First-principles data

compound & space group & theory & remark & density ρ [g/cm³] & observed \\
\hline
langbeinite-type K2Mn2(SO4)3 & - & r2SCAN+U & - & 3.03 & density 3.02 g/cm³ (manganolangbeinite) \\
PuRh3C & Pm-3m & r2SCAN meta-GGA & - & 12.8 & - \\
AgPdSn2F11 & C2/m, no. 12 & r2SCAN meta-GGA & - & 4.88 & - \\
Hf6FeAs2 & P-62m, no. 189 & r2SCAN meta-GGA & - & 12.6 & - \\
PbGaF5 & I4/m, no. 87 & r2SCAN meta-GGA & - & 6.37 & - \\
CaW2O6 & C2/m & r2SCAN+U & - & 7.02 & - \\
HfNb3(PO4)6 & R3, no. 146 & r2SCAN meta-GGA & - & 3.45 & - \\
TaZn2Al5 & C2/m, no. 12 & r2SCAN meta-GGA & elastically unstable & 5.87 & - \\
elemental manganese & C2/m, no. 12 & r2SCAN meta-GGA & - & 6.21 & Mn (α, complex cubic, I-43m): density 7.4 g/cm³ \\
Y2RuGe2 & P4/mbm, no. 127 & r2SCAN meta-GGA & - & 7.08 & - \\
Ag3AuO2 & R-3m, no. 166 & r2SCAN meta-GGA & - & 8.61 & - \\
Na2OsO4 & P-62m, no. 189 & r2SCAN meta-GGA & - & 6.06 & - \\
BaPd2Sn2 & P4/nmm & r2SCAN meta-GGA & - & 7.95 & - \\
Pr5CuBi3 & P63/mcm, no. 193 & r2SCAN+rVV10 & - & 8.71 & - \\
AsTeO5 & C2/c, no. 15 & r2SCAN meta-GGA & - & 4.60 & - \\
ZnPt(CN)4 & P42/mcm & r2SCAN meta-GGA & - & 3.14 & - \\
BaSbF6 & C2/m, no. 12 & r2SCAN meta-GGA & - & 3.15 & - \\
La2MgHfO6 & R-3, no. 148 & r2SCAN meta-GGA & - & 7.33 & - \\
klockmannite cupric selenide & - & r2SCAN meta-GGA & - & 5.95 & density 6.12 g/cm³ (klockmannite, calculated from X-ray cell) \\
K4Na2Si6O15 & C2/c & r2SCAN meta-GGA & - & 2.50 & - \\
Ca2Ni4Sb3As & P-4m2, no. 115 & r2SCAN meta-GGA & - & 6.64 & - \\
Sr8Co4Fe4O23 & Imm2, no. 44 & r2SCAN+U & - & 5.58 & - \\
Sr2Ti2O5 & C2/m & r2SCAN+U & - & 4.76 & - \\
Ag2FeF6 & C2/m, no. 12 & r2SCAN+U & elastically unstable & 5.22 & - \\
Pa3Sb4 & I-43d & r2SCAN+rVV10 & - & 10.2 & - \\
MgHf3Co8 & P3m1, no. 156 & r2SCAN meta-GGA & - & 10.6 & - \\
Ba8RhPdAu2 & P2/m, no. 10 & r2SCAN meta-GGA & - & 5.13 & - \\
BaAgInGe2 & I-4m2, no. 119 & r2SCAN meta-GGA & - & 6.82 & - \\
C10H18CaCl2F2N2O4 & P21, no. 4 & r2SCAN+rVV10 & - & 1.51 & - \\
Ag2In5 & I4/mmm, no. 139 & r2SCAN meta-GGA & elastically unstable & 8.03 & - \\
CoCuSn6 & R-3 & r2SCAN meta-GGA & - & 7.51 & - \\
Pt4Cu2In2B & I4/mmm & r2SCAN meta-GGA & elastically unstable & 14.3 & - \\